Relaxed structures from a DFT study of Hf on Al's site in Al2SbAs (P-4m2)

They can include metastable forms and reference structures, such as a clean host or a free molecule. Learned potentials proposed many of the starting structures, and made any amorphous part.

A periodic cell (Al23As12HfSb12, charge +1), relaxed in r2SCAN+rVV10:
48
Lattice="-4.1789 -8.3578 -5.9181 4.1789 -8.3578 5.9181 -8.3578 4.1789 5.9181" pbc="T T T"
As -6.417 -6.273 -2.918
Al -2.135 -12.538 -1.632
Al -6.291 -8.393 -1.582
Al -2.068 -8.39 -1.561
Al -6.291 -4.152 -1.587
Al -2.072 -4.144 -1.567
Sb -4.184 -8.35 -0.01
Sb -8.366 -4.181 0.015
Sb -4.184 -4.189 -0.012
Al -0.009 -10.461 1.627
Al -4.187 -10.443 1.577
Al -8.346 -6.278 1.593
Al -4.173 -6.27 1.591
Al -0.006 -6.264 1.595
Al -8.264 -2.082 1.58
Al -4.164 -2.1 1.585
Al 0.012 -2.067 1.625
Hf 0.005 -14.614 1.719
As -6.273 -10.447 2.937
As -6.261 -6.268 2.949
As -2.088 -6.267 2.95
As -2.084 -2.093 2.949
As -2.108 -10.447 2.951
As -10.43 -6.259 2.956
As -10.294 -2.09 3.018
As -6.222 -2.095 2.973
Al -6.227 -12.532 4.275
Al -6.224 -8.36 4.28
Al -2.093 -8.354 4.3
Al 2.046 -8.356 4.286
Al -6.265 -4.189 4.315
Al -2.096 -4.181 4.303
Al -6.267 -0.001 4.317
Sb -4.168 -8.352 5.914
Sb -0.011 -8.375 5.91
Sb -8.355 -8.34 5.858
Sb -8.337 -4.196 5.94
Sb -4.178 -4.178 5.908
Sb -0.016 -4.176 5.911
Sb -8.342 0.023 5.937
Sb -4.191 -0.008 5.929
Al -4.199 -6.26 7.496
Al -0.094 -6.275 7.477
Al -4.188 -2.1 7.505
As -6.27 -6.274 8.871
As -2.131 -6.275 8.875
As -6.27 -2.09 8.867
Sb -4.173 -4.177 11.783

A periodic cell (Al23As12HfSb12, charge -1), relaxed in r2SCAN+rVV10 with forces of up to 0.19 eV/Å left:
48
Lattice="-4.1789 -8.3578 -5.9181 4.1789 -8.3578 5.9181 -8.3578 4.1789 5.9181" pbc="T T T"
Hf -4.189 -6.245 -3.916
As -6.542 -6.287 -2.833
Al -2.07 -12.545 -1.66
Al -6.276 -8.416 -1.594
Al -2.051 -8.397 -1.585
Al -6.27 -4.14 -1.62
Al -2.074 -4.133 -1.589
Sb -0.018 -16.59 -0.006
Sb 0.013 -8.393 0.042
Sb -4.168 -8.34 -0.015
Sb -8.372 -4.165 -0.019
Sb -4.18 -4.186 -0.009
Sb 0.009 -4.128 0.029
Al -0.002 -10.547 1.565
Al -4.178 -10.447 1.561
Al -8.351 -6.26 1.573
Al -4.175 -6.264 1.601
Al -0.005 -6.257 1.557
Al -8.26 -2.082 1.564
Al -4.14 -2.094 1.587
Al 0.03 -1.986 1.57
As 2.069 -10.458 2.945
As -6.27 -10.449 2.918
As -2.093 -10.44 2.931
As -10.428 -6.255 2.948
As -2.054 -2.105 2.944
As -6.274 -6.259 2.955
As -2.077 -6.269 2.95
As -6.213 -2.091 2.961
As -10.191 -2.091 3.095
Al -6.301 -12.521 4.293
Al -6.29 -8.369 4.286
Al -2.081 -8.363 4.284
Al 2.1 -8.359 4.269
Al -6.283 -4.178 4.323
Al -2.072 -4.182 4.293
Al -6.279 -0.004 4.323
Sb -8.367 -8.463 5.896
Sb -4.179 -8.356 5.882
Sb 0.007 -8.376 5.891
Sb -4.17 -4.183 5.892
Sb 0.022 -4.18 5.886
Sb -4.186 -0.015 5.927
Al -4.223 -6.271 7.488
Al -0.122 -6.277 7.466
Al -4.202 -2.104 7.5
As -6.288 -2.096 8.848
As -2.161 -6.274 8.874

A periodic cell (Al23As12HfSb12, charge -1, atomic moments summing to 0.8 μB), relaxed in r2SCAN+rVV10 with forces of up to 0.15 eV/Å left:
48
Lattice="-4.1789 -8.3578 -5.9181 4.1789 -8.3578 5.9181 -8.3578 4.1789 5.9181" pbc="T T T"
Hf -4.117 -6.247 -4.074
As -6.442 -6.28 -2.888
Al -2.098 -12.535 -1.652
Al -6.297 -8.38 -1.586
Al -2.044 -8.383 -1.567
Al -6.302 -4.169 -1.599
Al -2.065 -4.155 -1.57
Sb 0.027 -8.381 0.037
Sb -4.174 -8.347 -0.025
Sb -8.389 -4.165 -0.007
Sb -4.183 -4.181 -0.021
Sb 0.016 -4.153 0.034
Al -4.194 -10.452 1.563
Al -0.018 -10.502 1.584
Al -8.353 -6.257 1.585
Al -4.176 -6.263 1.58
Al -0.005 -6.265 1.581
Al -8.246 -2.083 1.576
Al -4.139 -2.085 1.577
Al 0.026 -2.033 1.581
As -2.114 -10.459 2.941
As 2.061 -10.475 2.949
As -6.278 -10.449 2.932
As -6.264 -6.259 2.949
As -2.09 -6.266 2.947
As 2.076 -6.278 2.944
As -10.432 -6.243 2.952
As -6.199 -2.087 2.961
As -2.062 -2.087 2.951
As -10.185 -2.091 3.095
Al -6.3 -12.53 4.297
Al -6.277 -8.359 4.29
Al -2.089 -8.366 4.288
Al 2.08 -8.372 4.275
Al -6.269 -4.176 4.317
Al -2.077 -4.177 4.301
Al -6.279 0.003 4.32
Sb -8.378 -8.376 5.861
Sb -4.177 -8.359 5.889
Sb -0.001 -8.361 5.891
Sb 4.147 -8.314 5.888
Sb -4.171 -4.185 5.903
Sb 0.009 -4.195 5.901
Sb -4.201 -0.008 5.933
Al -4.228 -6.275 7.5
Al -0.098 -6.283 7.505
Al -4.201 -2.101 7.507
As -2.166 -6.273 8.872

A periodic cell (Al23As12HfSb12, atomic moments summing to 0.5 μB), relaxed in r2SCAN+rVV10 with forces of up to 0.14 eV/Å left:
48
Lattice="-4.1789 -8.3578 -5.9181 4.1789 -8.3578 5.9181 -8.3578 4.1789 5.9181" pbc="T T T"
Hf -4.188 -6.256 -4.016
As -6.521 -6.279 -2.863
Al -2.092 -12.541 -1.633
Al -6.313 -8.406 -1.584
Al -2.045 -8.392 -1.566
Al -6.315 -4.144 -1.594
Al -2.052 -4.135 -1.563
Sb 0.024 -8.379 0.033
Sb -4.185 -8.346 -0.032
Sb -8.389 -4.167 0.009
Sb -4.189 -4.186 -0.031
Sb 0.021 -4.153 0.036
Al -0.01 -10.505 1.577
Al -4.193 -10.447 1.557
Al -8.354 -6.265 1.589
Al -4.186 -6.267 1.579
Al -0.009 -6.266 1.583
Al -8.262 -2.075 1.576
Al -4.152 -2.094 1.572
Al 0.024 -2.027 1.58
As -6.272 -10.449 2.928
As -2.109 -10.449 2.931
As -2.098 -6.269 2.942
As 2.074 -6.273 2.947
As -2.072 -2.097 2.937
As 2.067 -10.457 2.953
As -10.434 -6.258 2.957
As -6.268 -6.266 2.952
As -6.211 -2.093 2.961
As -10.218 -2.085 3.08
Al -6.285 -12.525 4.294
Al -6.274 -8.366 4.289
Al -2.097 -8.363 4.286
Al 2.079 -8.359 4.289
Al -6.272 -4.182 4.317
Al -2.093 -4.179 4.294
Al -6.278 -0.003 4.319
Sb -8.371 -12.469 5.897
Sb -8.361 -8.411 5.886
Sb -4.181 -8.355 5.892
Sb -0.012 -8.373 5.891
Sb -4.177 -4.183 5.902
Sb -0.005 -4.181 5.889
Sb -4.204 -0.013 5.938
Al -4.224 -6.271 7.494
Al -0.13 -6.275 7.467
Al -4.201 -2.106 7.507
As -2.161 -6.272 8.877

A periodic cell (Al23As12HfSb12, charge -1), relaxed in r2SCAN+rVV10 with forces of up to 0.24 eV/Å left:
48
Lattice="-4.1789 -8.3578 -5.9181 4.1789 -8.3578 5.9181 -8.3578 4.1789 5.9181" pbc="T T T"
Hf -4.205 -5.986 -3.856
As -6.583 -6.354 -2.914
Al -6.195 -4.147 -1.759
Al -2.127 -12.503 -1.683
Al -2.224 -4.162 -1.743
Al -6.362 -8.409 -1.582
Al -2.048 -8.419 -1.562
Sb -4.216 -8.302 -0.057
Sb -8.328 -4.161 -0.127
Sb -0.108 -4.067 -0.079
Sb -4.214 -4.151 -0.02
Sb -0.035 -16.422 0.052
Sb 0.001 -8.347 0.06
Al -4.235 -10.402 1.53
Al -8.385 -6.211 1.529
Al -0.049 -6.166 1.519
Al -8.26 -2.097 1.492
Al -0.018 -1.933 1.511
Al -0.032 -10.501 1.604
Al -4.216 -6.225 1.57
Al -4.172 -2.055 1.561
As -6.318 -10.41 2.9
As -2.157 -10.378 2.899
As -10.469 -6.23 2.902
As -6.315 -6.218 2.925
As -2.119 -6.222 2.92
As 2.017 -6.228 2.914
As -6.246 -2.058 2.93
As -2.088 -2.068 2.915
As 2.042 -10.382 2.953
As -10.195 -2.197 3.015
Al -6.346 -12.47 4.307
Al -6.313 -8.322 4.257
Al -2.13 -8.314 4.262
Al 2.103 -8.286 4.296
Al -6.325 -4.136 4.302
Al -2.118 -4.144 4.269
Al -6.344 0.038 4.287
Sb -8.406 -8.312 5.838
Sb -4.22 -8.321 5.873
Sb -0.037 -8.341 5.86
Sb -4.211 -4.147 5.872
Sb -0.03 -4.149 5.871
Sb -4.269 0.01 5.917
Al -0.198 -6.253 7.439
Al -4.276 -6.226 7.476
Al -4.255 -2.074 7.492
As -2.218 -6.217 8.861

A periodic cell (Al23As12HfSb12, charge -1), relaxed in r2SCAN+rVV10 with forces of up to 0.17 eV/Å left:
48
Lattice="-4.1789 -8.3578 -5.9181 4.1789 -8.3578 5.9181 -8.3578 4.1789 5.9181" pbc="T T T"
Hf -4.082 -6.538 -3.841
As -6.478 -6.203 -2.876
Al -2.281 -8.311 -1.856
Al -2.004 -12.614 -1.623
Al -6.213 -8.367 -1.615
Al -6.312 -4.118 -1.544
Al -2.014 -3.982 -1.509
Sb -0.138 -8.413 -0.126
Sb -4.139 -12.528 -0.041
Sb -8.332 -8.339 -0.038
Sb -4.153 -8.329 0.014
Sb -4.17 -4.167 0
Sb -8.407 -4.134 0.043
Sb 0.03 -12.802 0.064
Sb 0.046 -4.115 0.095
Al -0.025 -10.543 1.486
Al -0.01 -6.331 1.501
Al -4.164 -10.445 1.567
Al -8.338 -6.275 1.584
Al -4.164 -6.261 1.611
Al -4.123 -2.074 1.593
Al -8.223 -2.01 1.572
Al 0.091 -1.974 1.647
As -2.076 -10.455 2.935
As -6.267 -10.446 2.91
As -2.055 -6.262 2.935
As -2.038 -2.083 2.945
As -10.373 -6.33 2.983
As -6.262 -6.258 2.958
As -6.19 -2.069 2.97
As -10.139 -1.841 3.088
Al 2.073 -8.337 4.233
Al -6.279 -12.515 4.287
Al -6.302 -8.372 4.3
Al -2.065 -8.352 4.271
Al -6.307 -4.172 4.322
Al -2.061 -4.171 4.288
Al -6.286 0.017 4.333
Sb 0.012 -8.357 5.893
Sb -4.161 -8.325 5.855
Sb -4.172 -4.17 5.875
Al -4.213 -6.251 7.477
Al -0.103 -6.254 7.466
Al -4.183 -2.077 7.464
As -6.308 -6.231 8.814
As -6.282 -2.104 8.799
As -2.147 -6.262 8.865
Sb -4.212 -4.191 11.761

A periodic cell (Al47As24HfSb24, charge +1), relaxed in r2SCAN+rVV10:
96
Lattice="0 8.3578 11.8363 8.3578 -12.5367 0 8.3578 12.5367 0" pbc="T T T"
Sb 4.178 -4.175 0.008
Sb 8.359 -4.195 0.005
Sb 12.536 -4.177 0.007
Sb 4.191 -0.006 0.003
Sb 8.359 -0.005 0.007
Sb 12.525 -0.007 0.004
Sb 4.194 4.189 0.002
Sb 8.359 4.189 0.004
Sb 12.525 4.189 0.002
Sb 8.358 8.376 0.003
Al 8.359 -6.269 1.623
Al 4.188 -2.091 1.605
Al 8.358 -2.097 1.601
Al 12.529 -2.093 1.604
Al 4.274 2.092 1.578
Al 8.359 2.092 1.591
Al 12.444 2.092 1.578
Al 4.189 6.275 1.603
Al 8.358 6.28 1.6
Al 12.527 6.275 1.601
Al 8.359 10.448 1.627
Hf 8.357 -10.445 1.734
As 6.261 -6.265 2.962
As 10.455 -6.265 2.964
As 6.272 -2.09 2.966
As 10.444 -2.09 2.966
As 2.245 2.092 3.029
As 6.304 2.091 2.98
As 10.413 2.09 2.979
As 14.472 2.092 3.028
As 6.272 6.27 2.965
As 10.443 6.271 2.963
As 6.262 10.446 2.966
As 10.454 10.447 2.967
Al 6.265 -4.175 4.33
Al 10.448 -4.175 4.331
Al 6.275 -0.006 4.33
Al 10.44 -0.006 4.329
Al 6.278 4.186 4.33
Al 10.436 4.187 4.328
Al 6.272 8.353 4.331
Al 10.443 8.353 4.33
Al 2.117 -0.036 4.365
Al 14.601 -0.036 4.364
Al 2.118 4.22 4.365
Al 14.598 4.221 4.364
Sb 8.356 -4.18 5.917
Sb 4.202 -0.003 5.945
Sb 8.358 -0.001 5.925
Sb 12.515 -0.001 5.943
Sb 0 4.176 5.917
Sb 4.206 4.187 5.942
Sb 8.358 4.182 5.93
Sb 12.51 4.186 5.94
Sb 4.182 8.351 5.92
Sb 8.358 8.36 5.924
Sb 12.533 8.351 5.92
Sb 8.36 12.546 5.918
Al 8.358 -6.263 7.512
Al 8.358 -2.092 7.508
Al 4.172 2.094 7.526
Al 8.359 2.088 7.516
Al 12.545 2.095 7.525
Al 4.194 6.275 7.528
Al 8.358 6.271 7.521
Al 12.522 6.274 7.527
Al 4.19 10.436 7.517
Al 8.358 10.449 7.515
Al 12.528 10.436 7.518
Al 8.358 14.631 7.521
As 6.267 -2.094 8.869
As 10.449 -2.093 8.867
As 6.267 2.096 8.877
As 10.45 2.096 8.877
As 2.092 6.263 8.873
As 6.277 6.267 8.89
As 10.439 6.268 8.889
As 14.622 6.263 8.872
As 6.273 10.45 8.882
As 10.443 10.449 8.882
As 6.274 14.634 8.884
As 10.442 14.633 8.884
Al 6.224 -0.001 10.211
Al 10.493 -0.001 10.21
Al 2.093 4.184 10.249
Al 10.45 4.179 10.25
Al 14.622 4.184 10.25
Al 2.133 8.356 10.212
Al 6.278 8.358 10.241
Al 10.437 8.358 10.241
Al 14.581 8.355 10.212
Al 6.278 12.542 10.238
Al 10.439 12.541 10.239
Al 6.266 4.178 10.252
Sb 8.357 -4.189 11.785
Sb 8.359 0.008 11.782

A periodic cell (Al47As24HfSb24, atomic moments summing to 0.5 μB), relaxed in r2SCAN+rVV10:
96
Lattice="0 8.3578 11.8363 8.3578 -12.5367 0 8.3578 12.5367 0" pbc="T T T"
Sb 8.359 -12.457 0.004
Sb 4.18 -4.173 0.002
Sb 8.361 -4.184 0.014
Sb 12.541 -4.174 0.001
Sb 8.36 0.006 0.009
Sb 8.36 4.186 0
Sb 8.361 8.376 0.01
Al 8.361 -6.309 1.572
Al 4.187 -2.087 1.6
Al 8.361 -2.086 1.6
Al 12.536 -2.087 1.6
Al 4.277 2.094 1.574
Al 8.359 2.098 1.596
Al 12.442 2.094 1.574
Al 4.184 6.273 1.596
Al 8.36 6.276 1.594
Al 12.536 6.273 1.594
Al 8.362 10.494 1.578
Hf 8.359 -10.439 1.924
As 6.272 -6.255 2.947
As 10.449 -6.256 2.95
As 6.273 -2.083 2.965
As 10.448 -2.083 2.965
As 6.308 2.094 2.977
As 10.411 2.095 2.977
As 6.272 6.266 2.959
As 10.447 6.268 2.958
As 6.272 10.438 2.953
As 10.45 10.44 2.954
As 2.319 2.093 3.085
As 14.4 2.091 3.083
Al 6.272 -4.175 4.321
Al 10.45 -4.175 4.322
Al 6.276 -0.001 4.333
Al 10.444 0 4.331
Al 6.275 4.188 4.331
Al 10.443 4.189 4.33
Al 14.596 4.233 4.349
Al 6.271 8.354 4.32
Al 10.45 8.355 4.319
Al 2.124 -0.046 4.354
Al 14.595 -0.048 4.352
Al 2.123 4.233 4.353
Sb 8.359 -8.359 5.908
Sb 8.361 -4.179 5.918
Sb 4.203 -0.013 5.95
Sb 8.361 0.001 5.932
Sb 12.518 -0.013 5.949
Sb 4.202 4.202 5.947
Sb 8.36 4.184 5.929
Sb 12.517 4.2 5.946
Sb 4.184 8.354 5.916
Sb 8.362 8.363 5.916
Sb 12.539 8.354 5.916
Sb 8.36 12.549 5.908
Al 8.361 -6.267 7.516
Al 8.359 -2.093 7.518
Al 4.181 2.097 7.521
Al 8.362 2.093 7.526
Al 12.541 2.096 7.52
Al 4.195 6.283 7.537
Al 8.359 6.277 7.52
Al 12.526 6.283 7.535
Al 4.176 10.432 7.527
Al 12.545 10.432 7.527
Al 8.361 10.454 7.511
Al 8.361 14.633 7.515
As 6.274 -2.096 8.882
As 10.445 -2.095 8.88
As 6.269 2.098 8.885
As 10.454 2.099 8.885
As 2.093 6.266 8.882
As 6.28 6.278 8.894
As 10.438 6.278 8.892
As 14.626 6.266 8.88
As 6.273 10.451 8.879
As 10.447 10.451 8.878
As 6.274 14.633 8.878
As 10.447 14.631 8.878
Al 6.279 -0.002 10.229
Al 10.441 -0.002 10.228
Al 2.089 4.181 10.246
Al 14.632 4.181 10.246
Al 2.079 8.358 10.235
Al 6.274 8.366 10.248
Al 10.444 8.365 10.247
Al 14.638 8.357 10.235
Al 6.273 12.543 10.238
Al 10.447 12.542 10.238
Al 6.274 4.185 10.251
Al 10.446 4.186 10.25
Sb 8.36 -0.073 11.833
Sb 4.175 8.354 11.831
Sb 12.543 8.354 11.831
Sb 4.178 12.547 11.826
Sb 12.543 12.546 11.826

A periodic cell (Al23As12HfSb12, charge +1), relaxed in HSE06:
48
Lattice="-4.1789 -8.3578 -5.9181 4.1789 -8.3578 5.9181 -8.3578 4.1789 5.9181" pbc="T T T"
As -6.428 -6.272 -2.907
Al -2.132 -12.54 -1.627
Al -6.297 -8.397 -1.571
Al -2.063 -8.393 -1.551
Al -6.295 -4.147 -1.574
Al -2.065 -4.137 -1.553
Sb -4.184 -8.351 -0.014
Sb -8.369 -4.179 0.02
Sb -4.183 -4.186 -0.015
Al -0.009 -10.452 1.621
Al -4.186 -10.445 1.567
Al -8.346 -6.277 1.592
Al -4.173 -6.268 1.58
Al -0.005 -6.266 1.591
Al -8.266 -2.08 1.577
Al -4.164 -2.097 1.578
Al 0.012 -2.078 1.621
Hf 0.003 -14.617 1.699
As -6.269 -10.447 2.937
As -6.257 -6.268 2.948
As -2.09 -6.269 2.947
As 2.085 -10.451 2.955
As -2.109 -10.448 2.95
As -10.432 -6.26 2.959
As -10.289 -2.087 3.033
As -6.222 -2.094 2.969
As -2.085 -2.093 2.95
Al -6.227 -12.531 4.282
Al -6.223 -8.36 4.283
Al -2.096 -8.354 4.304
Al 2.046 -8.355 4.291
Al -6.259 -4.188 4.32
Al -2.098 -4.183 4.307
Al -6.264 -0.001 4.32
Sb -8.354 -8.316 5.847
Sb -4.17 -8.352 5.915
Sb -0.014 -8.372 5.906
Sb -8.333 -4.192 5.939
Sb -4.176 -4.179 5.91
Sb -0.015 -4.176 5.906
Sb -8.336 0.018 5.939
Sb -4.193 -0.008 5.934
Al -4.199 -6.261 7.494
Al -0.095 -6.274 7.466
Al -4.188 -2.101 7.501
As -2.128 -6.274 8.874
As -6.271 -2.091 8.868
Sb -4.176 -4.207 11.771

A periodic cell (Al23As12HfSb12, charge -1), relaxed in HSE06 with forces of up to 0.12 eV/Å left:
48
Lattice="-4.1789 -8.3578 -5.9181 4.1789 -8.3578 5.9181 -8.3578 4.1789 5.9181" pbc="T T T"
Hf -4.183 -6.244 -3.895
As -6.546 -6.285 -2.825
Al -2.063 -12.542 -1.654
Al -6.271 -8.421 -1.598
Al -2.056 -8.403 -1.584
Al -6.268 -4.133 -1.619
Al -2.077 -4.129 -1.592
Sb -0.019 -16.551 -0.005
Sb -4.156 -12.535 -0.03
Sb 0.013 -8.396 0.043
Sb -4.17 -8.341 -0.013
Sb -8.371 -4.171 -0.02
Sb -4.177 -4.184 -0.013
Sb 0 -4.128 0.035
Al -0.006 -10.567 1.547
Al -4.182 -10.445 1.565
Al -8.352 -6.264 1.574
Al -4.174 -6.262 1.594
Al 0.004 -6.259 1.56
Al -8.265 -2.082 1.557
Al -4.142 -2.096 1.585
Al 0.03 -1.966 1.553
As -6.275 -10.452 2.923
As 2.057 -10.457 2.936
As -2.089 -10.433 2.925
As -10.434 -6.255 2.941
As -2.075 -6.27 2.945
As 2.076 -6.276 2.94
As -2.05 -2.111 2.935
As -6.27 -6.257 2.95
As -6.218 -2.09 2.957
As -10.184 -2.093 3.104
Al -6.306 -12.524 4.3
Al -6.294 -8.368 4.285
Al -2.087 -8.36 4.29
Al 2.109 -8.363 4.273
Al -6.279 -4.177 4.323
Al -2.075 -4.185 4.296
Al -6.282 -0.004 4.327
Sb -8.365 -8.501 5.892
Sb 0.013 -8.382 5.886
Sb -4.189 -8.35 5.886
Sb -4.171 -4.183 5.901
Sb -4.18 -0.015 5.922
Al -4.223 -6.269 7.497
Al -0.117 -6.281 7.457
Al -4.204 -2.101 7.501
As -2.15 -6.276 8.873

A periodic cell (Al23As12HfSb12, net moment 1 μB), relaxed in HSE06 with forces of up to 0.24 eV/Å left:
48
Lattice="-4.1789 -8.3578 -5.9181 4.1789 -8.3578 5.9181 -8.3578 4.1789 5.9181" pbc="T T T"
Hf -4.176 -6.266 -4.027
As -6.503 -6.278 -2.86
Al -2.09 -12.536 -1.634
Al -6.306 -8.408 -1.584
Al -2.046 -8.392 -1.566
Al -6.312 -4.141 -1.593
Al -2.051 -4.134 -1.565
Sb -4.183 -8.345 -0.03
Sb -8.382 -4.167 0.011
Sb -4.186 -4.189 -0.033
Al -0.006 -10.499 1.565
Al -4.189 -10.446 1.556
Al -8.347 -6.267 1.586
Al -4.175 -6.266 1.573
Al -0.001 -6.265 1.582
Al -8.259 -2.074 1.575
Al -4.148 -2.096 1.565
Al 0.027 -2.033 1.572
As 2.069 -10.457 2.944
As -6.269 -10.448 2.929
As -2.103 -10.447 2.925
As -10.431 -6.254 2.949
As -6.257 -6.262 2.943
As -2.089 -6.27 2.94
As -2.069 -2.099 2.931
As 2.081 -6.273 2.95
As -6.205 -2.092 2.956
As -10.215 -2.085 3.08
Al -6.272 -12.53 4.289
Al -6.261 -8.361 4.284
Al -2.094 -8.364 4.288
Al 2.083 -8.364 4.286
Al -6.261 -4.181 4.314
Al -2.089 -4.18 4.294
Al -6.266 -0.003 4.317
Sb -8.362 -12.486 5.879
Sb -8.354 -8.4 5.869
Sb -4.175 -8.353 5.895
Sb -0.007 -8.37 5.89
Sb -8.327 -4.194 5.946
Sb -4.171 -4.182 5.905
Sb -0.001 -4.181 5.891
Sb -8.331 0.023 5.948
Sb -4.194 -0.016 5.94
Al -4.215 -6.27 7.493
Al -0.112 -6.276 7.468
Al -4.195 -2.107 7.508
As -2.147 -6.276 8.87

A periodic cell (Al23As12HfSb12, charge -1), relaxed in HSE06 with forces of up to 0.12 eV/Å left:
48
Lattice="-4.1789 -8.3578 -5.9181 4.1789 -8.3578 5.9181 -8.3578 4.1789 5.9181" pbc="T T T"
Hf -4.125 -6.249 -4.08
As -6.443 -6.277 -2.881
Al -2.099 -12.534 -1.649
Al -6.287 -8.378 -1.586
Al -2.053 -8.379 -1.567
Al -6.298 -4.165 -1.6
Al -2.075 -4.154 -1.569
Sb 0.024 -8.38 0.038
Sb -4.175 -8.346 -0.016
Sb -8.381 -4.167 -0.003
Sb -4.189 -4.186 -0.019
Sb 0.011 -4.152 0.034
Al -4.197 -10.452 1.566
Al -0.018 -10.508 1.578
Al -8.355 -6.259 1.588
Al -4.171 -6.262 1.58
Al -0.001 -6.264 1.582
Al -8.255 -2.083 1.582
Al -4.138 -2.09 1.575
Al 0.025 -2.031 1.579
As -2.113 -10.453 2.936
As 2.06 -10.477 2.943
As -6.282 -10.448 2.935
As -6.259 -6.256 2.944
As -2.087 -6.268 2.947
As 2.079 -6.279 2.948
As -2.062 -2.088 2.949
As -10.436 -6.241 2.953
As -6.199 -2.087 2.958
As -10.2 -2.087 3.094
Al -6.29 -12.534 4.295
Al -6.276 -8.355 4.289
Al -2.09 -8.365 4.295
Al 2.072 -8.376 4.275
Al -6.266 -4.176 4.318
Al -2.079 -4.178 4.303
Al -6.276 0 4.322
Sb -8.377 -8.382 5.855
Sb -4.179 -8.358 5.894
Sb -0.003 -8.361 5.899
Sb 4.147 -8.321 5.872
Sb -4.169 -4.184 5.907
Sb 0.006 -4.19 5.901
Sb -4.191 -0.006 5.932
Al -4.224 -6.274 7.501
Al -0.089 -6.278 7.501
Al -4.202 -2.099 7.506
As -2.155 -6.277 8.868

A periodic cell (Al23As12HfSb12, charge +1), relaxed in DD-RSH-CAM:
48
Lattice="-4.1789 -8.3578 -5.9181 4.1789 -8.3578 5.9181 -8.3578 4.1789 5.9181" pbc="T T T"
As -6.436 -6.272 -2.905
Al -2.133 -12.539 -1.629
Al -6.298 -8.397 -1.572
Al -2.061 -8.392 -1.552
Al -6.297 -4.147 -1.576
Al -2.064 -4.137 -1.554
Sb -4.185 -8.35 -0.015
Sb -8.37 -4.179 0.021
Sb -4.184 -4.187 -0.016
Al -0.01 -10.455 1.623
Al -4.187 -10.444 1.567
Al -8.346 -6.277 1.593
Al -4.173 -6.268 1.581
Al -0.005 -6.266 1.592
Al -8.264 -2.08 1.578
Al -4.162 -2.098 1.578
Al 0.013 -2.075 1.622
Hf 0.003 -14.616 1.704
As -6.269 -10.447 2.936
As -2.11 -10.449 2.95
As -6.256 -6.268 2.947
As -2.09 -6.269 2.947
As 2.085 -10.452 2.955
As -10.431 -6.259 2.959
As -10.282 -2.087 3.036
As -6.219 -2.095 2.97
As -2.084 -2.093 2.95
Al -6.226 -12.531 4.28
Al -6.222 -8.361 4.282
Al -2.096 -8.355 4.302
Al 2.045 -8.355 4.29
Al -6.26 -4.189 4.319
Al -2.098 -4.183 4.305
Al -6.264 -0.001 4.319
Sb -8.354 -8.316 5.845
Sb -4.169 -8.352 5.915
Sb -0.015 -8.373 5.905
Sb -8.332 -4.193 5.941
Sb -4.176 -4.179 5.91
Sb -0.016 -4.176 5.906
Sb -8.335 0.019 5.941
Sb -4.194 -0.008 5.935
Al -4.201 -6.261 7.495
Al -0.099 -6.274 7.466
Al -4.189 -2.101 7.502
As -2.13 -6.274 8.874
As -6.271 -2.091 8.869
Sb -4.175 -4.205 11.769

A periodic cell (Al23As12HfSb12, net moment 1 μB), relaxed in DD-RSH-CAM with forces of up to 0.23 eV/Å left:
48
Lattice="-4.1789 -8.3578 -5.9181 4.1789 -8.3578 5.9181 -8.3578 4.1789 5.9181" pbc="T T T"
Hf -4.177 -6.265 -4.019
As -6.513 -6.278 -2.856
Al -2.092 -12.535 -1.637
Al -6.307 -8.41 -1.586
Al -2.045 -8.393 -1.566
Al -6.312 -4.14 -1.594
Al -2.051 -4.133 -1.565
Sb -4.183 -8.345 -0.03
Sb -8.382 -4.168 0.012
Sb -4.187 -4.189 -0.034
Al -0.006 -10.501 1.567
Al -4.189 -10.445 1.556
Al -8.347 -6.267 1.586
Al -4.175 -6.266 1.574
Al 0 -6.265 1.583
Al -8.254 -2.074 1.574
Al -4.147 -2.097 1.565
Al 0.028 -2.031 1.573
As 2.068 -10.458 2.943
As -6.269 -10.448 2.929
As -2.103 -10.447 2.925
As -10.431 -6.253 2.949
As -6.257 -6.261 2.943
As -2.089 -6.27 2.94
As -2.068 -2.1 2.931
As 2.082 -6.273 2.95
As -6.202 -2.092 2.957
As -10.207 -2.085 3.083
Al -6.27 -12.53 4.286
Al -6.259 -8.36 4.282
Al -2.094 -8.363 4.286
Al 2.081 -8.364 4.284
Al -6.261 -4.181 4.313
Al -2.088 -4.18 4.292
Al -6.266 -0.004 4.316
Sb -8.362 -12.482 5.878
Sb -8.354 -8.402 5.867
Sb -4.174 -8.352 5.895
Sb -0.007 -8.371 5.89
Sb -8.327 -4.195 5.948
Sb -4.17 -4.182 5.904
Sb -0.001 -4.181 5.891
Sb -8.33 0.024 5.95
Sb -4.194 -0.016 5.94
Al -4.216 -6.269 7.493
Al -0.116 -6.276 7.467
Al -4.196 -2.107 7.508
As -2.15 -6.277 8.871
